Simulation summary

Q: What does r²SCAN give for TaMo₅ (P4/mmm, tetragonal)?
A: The field gradient Vzz (Ta) is 3.61 ×10²¹ V/m², the field gradient's asymmetry (Ta) is 0.00, the quadrupole coupling size (Ta) is 277 MHz and the highest NQR line (Ta) is 59.3 MHz.

Q: What does r²SCAN give for Nb4FeGe (P4/mcc)?
A: The field gradient Vzz (Ge) is 11.0 ×10²¹ V/m², the field gradient's asymmetry (Ge) is 0.01, the quadrupole coupling size (Ge) is 52.3 MHz and the highest NQR line (Ge) is 8.71 MHz.

Q: What does r2SCAN+rVV10 give for SrCuScTe3 (P21/m)?
A: The field gradient Vzz (Sr) is 1.65 ×10²¹ V/m², the field gradient's asymmetry (Sr) is 0.98, the quadrupole coupling size (Sr) is 12.2 MHz, the highest NQR line (Sr) is 1.87 MHz, the field gradient Vzz (Cu) is 1.27 ×10²¹ V/m² and the field gradient's asymmetry (Cu) is 0.31.

Task: estimate the r²SCAN result for Ba₃LaTc₂O₉ (P6₃/mmc, hexagonal).
Answer: field gradient Vzz (La) -9.26 ×10²¹ V/m², field gradient's asymmetry (La) 0.00, quadrupole coupling size (La) 46.1 MHz, highest NQR line (La) 9.88 MHz, field gradient Vzz (Tc) -2.41 ×10²¹ V/m² and field gradient's asymmetry (Tc) 0.00

Q: What does r²SCAN give for Ag4Au2Ga (P-1)?
A: The field gradient Vzz (Ga) is 1.69 ×10²¹ V/m², the field gradient's asymmetry (Ga) is 0.43, the quadrupole coupling size (Ga) is 6.98 MHz and the highest NQR line (Ga) is 3.59 MHz.

Q: What does r2SCAN+U give for Ba₃ScNp₂O₉ (Cm, monoclinic)?
A: The field gradient Vzz (Sc) is 0.67 ×10²¹ V/m², the field gradient's asymmetry (Sc) is 0.31, the quadrupole coupling size (Sc) is 3.59 MHz and the highest NQR line (Sc) is 0.762 MHz.

Task: estimate the r²SCAN result for La₂Ru₂Ge₂B (C2/m, monoclinic).
Answer: field gradient Vzz (La) 2.99 ×10²¹ V/m², field gradient's asymmetry (La) 0.66, quadrupole coupling size (La) 14.9 MHz, highest NQR line (La) 3.04 MHz, field gradient Vzz (Ru) 2.44 ×10²¹ V/m² and field gradient's asymmetry (Ru) 0.52

Task: estimate the r²SCAN result for ZrNi₂Ga₂ (P4/nmm, tetragonal).
Answer: field gradient Vzz (Zr) 5.88 ×10²¹ V/m², field gradient's asymmetry (Zr) 0.00, quadrupole coupling size (Zr) 25.0 MHz and highest NQR line (Zr) 7.51 MHz